According to r2SCAN, Sr6PdAg5 (Cmmm) has an unscreened plasma energy of the conduction electrons of 5.12 eV, a smallest eigenvalue of the unscreened plasma frequency tensor of 5.02 eV, a lowest-energy plasmon of 7.47 eV, a Q_LSP (−ε′/ε″) at 633 nm of 0.00, an absorptance averaged over the solar spectrum in the opaque limit of 41 % and a T_lum (film thickness 10 nm) of 37 %.
At the r2SCAN level, Pd2BiSb (P-6m2) shows an electric field gradient V_zz at Pd of -5.07 ×10²¹ V/m², an electric field gradient asymmetry η at the palladium nucleus of 0.00, an absolute value of the nuclear quadrupole coupling constant of palladium of 80.8 MHz, a position of the highest-frequency peak in the palladium NQR spectrum of 24.3 MHz, an electric field gradient V_zz at Bi of 13.1 ×10²¹ V/m² and an electric field gradient asymmetry η at the bismuth nucleus of 0.00.